Computed values

Crystal & System & Method & Remark & Result \\
\hline
near-interface oxygen vacancy in a-La2O3/a-HfO2 & 1.3 Å into the amorphous HfO2 from interface 1, at a site bonded to 3 Hf + 1 La & HSE06 & one site in one model; the glass itself may hold the carrier; not converged with the cell's size; this method missed its lab check & 0/-2 trap level above the valence band edge of amorphous La2O3 4.17 eV; (0/-2) charge transition level below the CBM of amorphous La2O3 0.56 eV; 0/-2 trap level above the valence band edge of amorphous HfO2 4.85 eV; (0/-2) charge transition level below the CBM of amorphous HfO2 0.71 eV \\
hydrogen interstitial near the heterointerface of an amorphous La2O3 film on amorphous SiO2 & 1.6 Å into the amorphous La2O3 from interface 2, bonded to 1 La + 1 O at charge +1, bonded to 4 La at charge -1 & TASK & one site in one model; includes a wider rearrangement of the stack; not converged with the cell's size; its depth differs with its charge; the same calculation in HSE06 missed its lab check & +1/-1 trap level above the valence band edge of amorphous La2O3 2.74 eV \\